Task: estimate the r²SCAN+rVV10 result for orthorhombic KSr₂USe₅ [Immm].
Answer: electron effective mass 5.40 m_0

Task: estimate the r²SCAN+rVV10 result for NaUS3 [P21/m].
Answer: electron effective mass 37.00 m_0

Q: What does DFT (r2SCAN) give for tetragonal Li₂NbVOs₂Ge₂ [P4̄m2]?
A: The electron effective mass is 0.59 m_0.

Q: What does DFT (r2SCAN) give for trigonal FrLa(SeO₄)₂ [P3̄]?
A: The electron effective mass is 0.71 m_0.

Q: What does DFT (r2SCAN) give for monoclinic Sr₃B₆O₁₁F₂ [P2₁]?
A: The electron effective mass is 0.63 m_0.

Q: What does DFT (r2SCAN) give for Pb2Cd3(SeO3)4I2 [P2/c]?
A: The electron effective mass is 0.54 m_0.

Task: estimate the DFT (r2SCAN) result for cubic Rb₄Pa₃UO₁₂ [Im3̄m].
Answer: electron effective mass 16.00 m_0

Task: estimate the r²SCAN+U result for Co2Mn3O8 [Pmn21].
Answer: electron effective mass 2.10 m_0

Q: What does r²SCAN+rVV10 give for hexagonal RbAs₄O₆F [P6/mmm]?
A: The electron effective mass is 1.60 m_0.

Q: What does DFT (r2SCAN) give for trigonal Rb₃Hg₂ZnF₉ [P3̄m1]?
A: The electron effective mass is 0.43 m_0.

Q: What does r²SCAN+rVV10 give for C9H12F9OP [R3c]?
A: The electron effective mass is 1.20 m_0.

Task: estimate the r²SCAN+rVV10 result for tetragonal ordered K₀.₅Na₀.₅InCl₄ [I4̄].
Answer: electron effective mass 0.55 m_0

Task: estimate the r²SCAN+rVV10 result for orthorhombic SrSn₄Te₅ [Immm].
Answer: electron effective mass 0.14 m_0

Task: estimate the r²SCAN+U result for monoclinic La₂CoInO₆ [P2₁/c].
Answer: electron effective mass 1.40 m_0

Q: What does r²SCAN+rVV10 give for rhombohedral VHTe₂ [R3m]?
A: The electron effective mass is 0.77 m_0.

Q: What does r²SCAN+rVV10 give for trigonal Tl₂S [P31m]?
A: The electron effective mass is 0.50 m_0.